DFT results

Cr2CAs in No. 194
functional: DFT-r2SCAN
permittivity at 633 nm (ε1): 4.1
permittivity at 633 nm (ε2): 28

ScIr2Al in No. 225
functional: DFT-r2SCAN
calculated band gap: 0.00 eV

Pd3Ge in No. 62
functional: DFT-r2SCAN
colour CIELAB (L*): 80
colour CIELAB (a*): 0.00
colour CIELAB (b*): 5
colour CIELAB (C*): 5

NiAuZn6 in No. 123
functional: DFT-r2SCAN
resistivity times mean free path along worst axis: 12.1 ×10⁻¹⁶ Ω m²

IrCuCdH6 in No. 5
functional: DFT-r2SCAN
nearest neighbours (Ir–H): 1.67 Å
nearest neighbours (Cu–H): 1.74 Å
nearest neighbours (Cd–H): 2.15 Å

ScZrAs in No. 129
functional: DFT-r2SCAN
colour CIELAB (L*): 69
colour CIELAB (a*): 3
colour CIELAB (b*): -4
colour CIELAB (C*): 5

Hf4MnCu in No. 123
functional: r2SCAN with spin–orbit coupling
magnetic anisotropy constant: 6.01 MJ/m³
magnetic anisotropy energy: 4.3 meV per magnetic atom
magnetic anisotropy field: 42 T
magnetic hardness parameter: 7.67
bound on the energy product: 26 kJ/m³
spin magnetisation: 0.36 T

La2Rh3Cu7 in No. 10
functional: DFT-r2SCAN
unscreened plasma energy of free electrons: 3.60 eV
least unscreened plasma energy over polarisations: 2.65 eV
lowest plasmon: 9.32 eV
plasmonic quality −ε1/ε2 at 633 nm: 0.26
sunlight absorbed by an opaque piece: 39 %
daylight through a 10 nm film: 22 %

CaPtAg in No. 74
functional: DFT-r2SCAN
nearest neighbours (Ag–Ag): 2.70 Å
nearest neighbours (Pt–Ag): 2.76 Å
nearest neighbours (Ca–Pt): 3.21 Å

Y5Ru2Rh in No. 140
functional: DFT-r2SCAN
field gradient Vzz (Ru): 0.78 ×10²¹ V/m²
field gradient's asymmetry (Ru): 0.01
quadrupole coupling size (Ru): 8.62 MHz
highest NQR line (Ru): 2.59 MHz
field gradient Vzz (Rh): -5.78 ×10²¹ V/m²
field gradient's asymmetry (Rh): 0.00

CrP2F in No. 63
functional: DFT-HSE06
calculated band gap: 0.00 eV

SrFeTi(PO4)3 in No. 161
functional: r2SCAN+U
mean Bader basin volume (Sr): 18.8 Å³
mean Bader basin volume (Fe): 7.3 Å³
mean Bader basin volume (Ti): 6.8 Å³
mean Bader basin volume (P): 2.8 Å³
mean Bader basin volume (O): 16.0 Å³